DFT results

compound & space group & system & theory & result \\
\hline
Na$_{2}$Pd$_{5}$AlI$_{2}$Br$_{2}$ & I4/mmm & - & r2SCAN+rVV10 & energy relative to competing phases 37 meV/atom; electronic density of states at the Fermi level N(E$_{F}$) 0.15 per eV per atom \\
TlBa$_{3}$F$_{9}$ & R$\bar{3}$m & - & r²SCAN & atomic volume 17.6 Å³/atom \\
CoVO4 & Cmcm & element: O & r2SCAN+U & O vacancy formation energy E$_{vac}$ at the surface 0.30 eV \\
Mg$_{5}$InRhSn$_{11}$O$_{30}$ & Cm & - & an optimally tuned hybrid with spin-orbit coupling & calculated band gap 2.62 eV \\
germanium(II) sulfide (GeS) & P31c & - & optB86b-vdW & interlayer sliding barrier 0.35 meV Å⁻²; interlayer slip barrier (harder-to-shear interface if there are two) 26.56 meV Å⁻² \\
KNbSe$_{2}$ & P6$_{3}$/mmc & - & HSE & calculated band gap 1.13 eV \\
NbMo3Co4Si4 & Cm & - & r2SCAN, harmonic & r2SCAN wavenumber of the lowest Γ-point optical phonon (negative when imaginary) 143 cm^-1; r2SCAN frequency of the highest-lying Γ phonon before the LO-TO correction 513 cm^-1; minimum r2SCAN phonon frequency at cell-doubling zone-boundary points (negative if imaginary) 87 cm^-1; softest unstable phonon frequency calculated with the r2SCAN functional (negative, or 0 if there is none) 0 cm^-1; r²SCAN maximum phonon frequency ω$_{max}$ 513 cm^-1; average phonon frequency ⟨ω⟩ calculated with r2SCAN 261 cm^-1 \\
Ca$_{8}$Mn$_{7}$Si$_{17}$O$_{48}$ & P1 & - & r2SCAN+U & ΔH$_{f}$ -3.00 eV/atom \\
Li$_{4}$BeO$_{3}$ & P$\bar{1}$ & - & r²SCAN & net spin moment 0.00 Bohr magnetons per atom \\
CoNi$_{2}$ & Immm & (001) surface plane & r²SCAN & work function Φ 4.50 eV \\
YScIr2 & Fm-3m & - & r²SCAN & bulk modulus B$_{0}$ 157 GPa \\
cesium metatantalate (CsTaO$_{3}$) & C2/m & - & r2SCAN+rVV10 & crystal density 6.88 g/cm³; energy relative to competing phases 3 meV/atom; cohesive energy 6.43 eV/atom \\